| formula | functional | remark | dissociation energy at 0 K [eV] |
|---|---|---|---|
| gas-phase dissociation SnHEt⁺ → SnEt + H⁺ | ωB97M-V//ωB97X-D3(BJ) | not checked against measurements | 8.22 |
| gas-phase dissociation ZrCpF3⁺ → ZrCpF2 + F⁺ | ωB97M-V//ωB97X-D3(BJ) | not checked against measurements | 14.63 |
| the gas-phase dissociation SiF3(O2CH)⁻ → SiF3 + O2CH⁻ | ωB97M-V//ωB97X-D3(BJ) | not checked against measurements | 2.46 |
| bond cleavage in gaseous SnF(OH)₂⁻ yielding Sn(OH)₂⁻ and a neutral F atom | ωB97M-V//ωB97X-D3(BJ) | not checked against measurements | 5.71 |